Computed values

otherwise Cl-passivated Si(001)-(2 × 1) surface, reaction P(SiH3)3(g) → P(SiH3)2* + SiH3* (dissociative adsorption) at the two atoms of one dimer (bare Si and bare Si), in-plane supercell area of 2.36 nm² by RPBE//r2SCAN+rVV10 (remark: r2SCAN+rVV10 missed its lab check on barriers) => E_a (from the adsorbed state) 0.20 eV, energy of the activated complex with the isolated reactants taken as zero 0.38 eV, energy barrier in the reverse direction 0.83 eV, overall reaction barrier, taken as the largest uphill energy difference from any earlier to any later state 0.38 eV